DFT results

NaBiHf2O6 (space group C2/m), neutral O vacancy (2-fold site), 30-atom cell by HSE06 => calculated widest gap in the density of states around E_F 2.189 eV, calculated E_LUMO − E_HOMO 2.189 eV
Ba2MgS2I2 (space group I4/mmm), (100) surface, 7.4 Å film by HSE06 => ionisation energy 4.77 eV
HfNb₂Ti₃C₆ (hafnium niobium titanium carbide) (space group C2/m), B at the C position (site 2 of 2), 1 in every 18 substituted by HSE06 => average DOS within approximately ±0.4 eV of the Fermi level 0.204 states/eV per atom
Nb-Ni-Cu-Al compound NbNiCuAl (space group F4̄3m), (110) surface plane, 8.5 Å thick by r2SCAN => surface energy γ 1.97 J m⁻²
Sr-Pd-Bi compound SrPd₅Bi₂, (001) surface slab, around 12 Å in thickness, indices relative to the ordered structure's axes, outermost Bi exchanged for As by HSE06 => average DOS within approximately ±0.2 eV of the Fermi level 0.498 states/eV per atom
ordered Mg₀.₅Cd₀.₅Te (010) surface (space group C2/m), 10.5 Å thick by BLYP (remark: doubtful) => average DOS within approximately ±0.2 eV of the Fermi level 0.273 states/eV per atom
YSeF (space group P4/nmm), neutral Se vacancy defect, 24-atom supercell by r2SCAN (remark: doubtful: the result may have an error that comes from the set-up or the analysis) => mean outward NN displacement Δr around the defect -0.034 angstrom
Sc₄SiPS₂ (space group I4̄m2) by HSE06 => calculated band gap E_g 0.00 eV
Cu8In3Sn (space group P3m1), neutral In vacancy (next to 12 Cu, 1 In and 3 Sn), 36-atom cell by PBEsol => average DOS within approximately ±0.4 eV of the Fermi level 0.287 states/eV per atom
Pd-Cu compound Pd₅Cu₄ (space group I4/mmm) by r2SCAN => lattice parameter along the a axis 8.114 angstrom, cell length c 3.693 angstrom
ZrNbN (zirconium niobium nitride) (space group P4/nmm), (101) surface plane, 9.1 Å thick by HSE06 => average DOS within approximately ±0.2 eV of the Fermi level 0.538 states/eV per atom
Ag₄TeSe₃S₂ (space group Cm) by PBEsol => volume per atom 19.9 Å³ per atom
SnSi₂Ge₃ (010) surface (space group Cmc2₁), 10.5 Å slab, dangling bonds saturated with H by LDA => conduction band minimum below the vacuum level 3.56 eV
TiHf₄NbC₆ (titanium hafnium niobium carbide) (space group P3m1), O at the C position (site 1 of 6), 1 in every 24 substituted by MACE-MPA-0 (machine-learned potential) => substitutional energy -3.87 eV
Ca₄BiTe₂I (space group I4/mmm), Ge at the Bi position, 1 in every 4 substituted by MACE-MPA-0 (machine-learned potential) => substitutional energy 0.91 eV
In₅GaP₆ (indium gallium phosphide) (space group C2), (100) surface plane, 12.3 Å thick by r²SCAN+D3(BJ) => conduction band minimum below the vacuum level 3.82 eV
Ge4S2SeTe (space group P21/m), (010) surface, 9.8 Å film by mBEEF (remark: doubtful: it includes the strain energy of another functional's geometry) => surface energy γ 0.14 J m⁻²
Mo-Pt-Ga compound Mo₆PtGa (space group Pm3̄), neutral Mo-on-Ga antisite defect, supercell size: 32 atoms, reference: pure elements by HSE06 (remark: doubtful: it includes the strain energy of another functional's geometry) => defect formation energy 1.62 eV
CuV2F12, O substituting for F (site 6 of 6) in a sheet, 2.08% O by r2SCAN => calculated E_LUMO − E_HOMO 0.186 eV
TiSn₃S₇Se (space group Pm), free-standing 2D crystal, 2-layer by r²SCAN+D3(BJ) (remark: doubtful) => ionisation energy 6.39 eV
SrHfO₃ (strontium hafnium oxide) (space group Cmcm), Y at the Sr position (8-fold site), 1 in every 8 substituted by rev-vdW-DF2 (remark: doubtful: it includes the strain energy of another functional's geometry) => substitutional energy 1.64 eV
La₆Sb₂AsTe₃ (space group P1̄), neutral Te vacancy defect (site 2 of 2), 36-atom supercell by r2SCAN => mean outward NN displacement Δr around the defect -0.004 angstrom, max. displacement of host atoms 0.038 angstrom
orthorhombic YFeO₃ (space group Pnma) by r2SCAN (remark: doubtful) => ΔH_f -2.76 eV per atom
TiVO₄ (titanium vanadium oxide) (space group Pmma), (100) surface plane, 3.8 Å thick by HISS (remark: doubtful: the result may have an error that comes from the set-up or the analysis) => maximum site-projected spin moment 0.818 μB
La-Ti-Ni compound LaTi₇Ni₄ (space group Imm2), distant dopant pair by r²SCAN+SOC => average DOS within approximately ±0.4 eV of the Fermi level 1.364 states/eV per atom
TlCdBr3 (space group Pnma), (001) surface, 22.8 Å film by WC => calculated band gap E_g 2.81 eV
HfZrTi₂Se₈ (hafnium zirconium titanium selenide), free-standing 2D crystal by GW (G0W0 from r²SCAN) => calculated band gap E_g 0.97 eV
Co-Pt-Pd compound CoPt₂Pd₂ (space group I4/mmm), (110) surface plane, 3.8 Å thick by HSE06 => average DOS within approximately ±0.2 eV of the Fermi level 0.483 states/eV per atom, electron spin polarization in an energy window around E_F -49.51 %, maximum site-projected spin moment 2.550 μB
Ca2Cu2Sn (space group C2/c), (100) surface, 14.1 Å film by r2SCAN => surface energy γ 0.91 J m⁻²
Cu₂HfSe₃ (copper hafnium selenide) (space group C2/m), (110) surface plane, 7.5 Å thick by HSE06 => conduction band minimum below the vacuum level 3.80 eV
D0c Pt₃Al, Pd at the Pt position (site 1 of 2), 1 in every 24 substituted by r2SCAN => lattice parameter along the a axis 5.465 angstrom, cell length c 7.899 angstrom, average bond length at the dopant site (12 nearest neighbors) 2.764 angstrom, volumetric strain based on volume per atom -0.059 %
BaSrCuSi₂O₇ (space group P2₁) by r²SCAN0 => volume per atom 14.4 Å³ per atom